DFT results

FrRb2Ag3As2 in R-3m / DFT-PBEsol (remark: doubtful) / static permittivity: 12.8
Ti3Pb in P63/mmc / r²SCAN+rVV10 / energy of formation: -0.14 eV per atom
ScGe2SbSe2S3 in Cm / DFT-HSE06 / calculated band gap: 1.24 eV
barium orthovanadate in R-3m, uniaxial strain ∥ [1-100]: -0.75% / PBE0 / calculated band gap: 6.15 eV [measured: unstrained Ba3V2O8 (rhombohedral, R-3m): optical gap 4.0 eV (fundamental absorption boundary, optical absorption)]